Simulation summary

Task: estimate the r²SCAN+rVV10 result for Zr on the Sn site in LiNbO3-type zinc metastannate (1 in 8) (remark: doubtful: it includes the strain energy of another functional's geometry).
Answer: substitution energy -5.22 eV

Q: What does r²SCAN+D3(BJ) give for Sr on the Ti site (12-fold site) in Ti<sub>5</sub>Se<sub>4</sub> in I4/m, #87 (1 in 15)?
A: The substitution energy is 3.88 eV.

Q: What does r²SCAN+D3(BJ) give for Te substituting for Se (site 2 of 3) in Cd2Zn4S3Se3 in Pmm2 (1 in 6)?
A: The substitution energy is 0.74 eV.

Task: estimate the PET-OMAD-S (machine-learned potential) result for B on the C site in Si<sub>4</sub>CGe<sub>3</sub> in Pmm2, #25 (1 in 4).
Answer: substitution energy -0.72 eV

Task: estimate the r²SCAN result for Mn on the Ru site in RuRhPt<sub>2</sub>Al<sub>4</sub> in P4mm, #99 (1 in 4).
Answer: substitution energy 1.44 eV

Q: What does r²SCAN give for Sb substituting for Ge in InGeO3 in P-31m (1 in 6) (remark: doubtful: two programs disagree under PBEsol)?
A: The substitution energy is 2.28 eV.

Task: estimate the r²SCAN result for B on the N site in Hf<sub>3</sub>Zn<sub>3</sub>N in Fd-3m, #227 (1 in 4).
Answer: substitution energy 2.75 eV

Q: What does r²SCAN+D4 give for Hg on the Li site in LiLuC<sub>2</sub>O<sub>6</sub> in R-3, #148 (1 in 4)?
A: The substitution energy is 5.71 eV.

Q: What does r²SCAN+D3(BJ) give for Se on the Te site (site 4 of 4) in TaV<sub>3</sub>Te<sub>8</sub> in P-6m2, #187 (1 in 24)?
A: The substitution energy is -0.56 eV.

Task: estimate the vdW-DF2 result for Si on the Zn site (6-fold site) in zinc orthotitanate in P4<sub>3</sub>22, #95 (1 in 8) (remark: doubtful: it includes the strain energy of another functional's geometry).
Answer: substitution energy 0.19 eV

Task: estimate the optPBE-vdW result for I substituting for Se in Mg2CuGaSe4 in I-42m (1 in 20).
Answer: substitution energy 1.08 eV

Task: estimate the PET-OMat-S (machine-learned potential) result for Pd substituting for Co in Mn6IrCo in P-6m2 (1 in 6).
Answer: substitution energy 0.29 eV

Q: What does MACE-MPA-0 (machine-learned potential) give for Zn on the Mo site (site 1 of 2) in molybdenum mononitride in P6<sub>3</sub>/mmc, #194 (1 in 16)?
A: The substitution energy is 1.36 eV.

Task: estimate the r²SCAN+SOC result for Zn on the Cu site (site 1 of 4) in Cu<sub>9</sub>Sn<sub>2</sub>Sb in C2/m, #12 (1 in 36) (remark: doubtful: it includes the strain energy of another functional's geometry).
Answer: substitution energy 0.24 eV

Q: What does SevenNet-0 (machine-learned potential) give for Cl substituting for Se (site 2 of 2) in La6IrP2Se3 in P-1 (1 in 9)?
A: The substitution energy is 0.09 eV.

Q: What does optB86b-vdW give for Sn substituting for As in KAs4O6Br in P6/mmm (1 in 12) (remark: doubtful: it includes the strain energy of another functional's geometry)?
A: The substitution energy is 0.46 eV.

Task: estimate the PET-OMat-S (machine-learned potential) result for Si on the Sb site in K<sub>4</sub>Cu<sub>2</sub>SbBi in Amm2, #38 (1 in 4).
Answer: substitution energy 1.67 eV

Task: estimate the LDA result for Mn on the Cu site (next to 6 Ag and 6 Cu) in Ag<sub>2</sub>Cu<sub>3</sub> in P4<sub>2</sub>/m, #84 (1 in 18) (remark: doubtful: it includes the strain energy of another functional's geometry).
Answer: substitution energy 0.88 eV

Task: estimate the LDA result for As on the Ge site (site 6 of 8) in SnGe<sub>2</sub> in Cm, #8 (1 in 24).
Answer: substitution energy 0.43 eV

Task: estimate the HSE result for B on the C site (next to 1 Hf and 5 Ti) in Hf<sub>2</sub>Ti<sub>3</sub>C<sub>4</sub> in C2/m, #12 (1 in 12).
Answer: substitution energy 1.23 eV

Q: What does GGA-PBEsol give for Cl on the I site in NbSe<sub>2</sub>IBr in P-1, #2 (1 in 6) (remark: doubtful: it includes the strain energy of another functional's geometry)?
A: The substitution energy is -0.57 eV.

Task: estimate the GGA-PBEsol result for As substituting for Si in Co3Si in P63/mmc (1 in 6) (remark: doubtful: the cells may be in different spin or electronic states, so their differences needn't come from the stated change).
Answer: substitution energy 1.24 eV

Q: What does r²SCAN give for Ti on the vanadium site in Rb<sub>2</sub>LiVS<sub>4</sub> in Fddd, #70 (1 in 4)?
A: The substitution energy is 0.24 eV.

Task: estimate the optB88-vdW result for substitutional Y in bcc tungsten (1 in 32) (remark: doubtful: it includes the strain energy of another functional's geometry).
Answer: substitution energy 1.88 eV

Task: estimate the GGA-PBEsol result for Sn on the Sb site in Al<sub>8</sub>PAs<sub>6</sub>Sb in Pmm2, #25 (1 in 4) (remark: doubtful).
Answer: substitution energy 1.49 eV

Q: What does GGA-PBEsol give for Cr on the Nb site (12-fold site) in Nb<sub>5</sub>As<sub>4</sub> in I4/m, #87 (1 in 15)?
A: The substitution energy is 0.98 eV.

Task: estimate the GGA-PBEsol result for As on the W site in huanzalaite (magnesium tungstate) (1 in 8) (remark: doubtful: two programs disagree under PBEsol).
Answer: substitution energy 6.01 eV

Q: What does HSE give for S on the O site (site 3 of 4) in Ba<sub>2</sub>WO<sub>5</sub> in Pnma, #62 (1 in 20) (remark: doubtful: it includes the strain energy of another functional's geometry)?
A: The substitution energy is 3.05 eV.

Task: estimate the GGA-PBEsol result for W on the Mo site in TaMoSi<sub>2</sub>C<sub>4</sub> in P3m1, #156 (1 in 4).
Answer: substitution energy 0.00 eV

Task: estimate the SG4 result for Ge on the Ga site in In<sub>3</sub>Ga<sub>2</sub>As<sub>3</sub>Sb<sub>2</sub> in F222, #22 (1 in 6) (remark: doubtful: it includes the strain energy of another functional's geometry).
Answer: substitution energy 0.86 eV

Task: estimate the r²SCAN result for Bi substituting for S in PtRh2S4 in I41/amd (1 in 16).
Answer: substitution energy 1.29 eV

Task: estimate the vdW-DF3-opt2 result for Sn on the In site (next to 3 As and 1 P) in In<sub>4</sub>Ga<sub>3</sub>P<sub>3</sub>As<sub>4</sub> in Cm, #8 (1 in 12) (remark: doubtful: it includes the strain energy of another functional's geometry).
Answer: substitution energy 0.45 eV